* Mn2Pt9Sn in P4/mmm, tetragonal, neutral V_Pt center (site 2 of 4), 24-atom supercell, referenced to the pure elements: MACE-MPA-0 (machine-learned potential) E_form 1.6 eV
* Co2AuCuSn4 (10-10) in P-3m1, trigonal, thickness t = 10.5 Å: r²SCAN surface energy per unit area 1.1 J m⁻²
* TiTe2 in P63mc, sheet, 2 layers: r²SCAN+D3(BJ) cleavage energy E_cl 0.4 J m⁻²
* YScAu2Ga2 (11-20) in P-3m1, trigonal, thickness t = 8.8 Å: HISS theoretical band gap 0.0 eV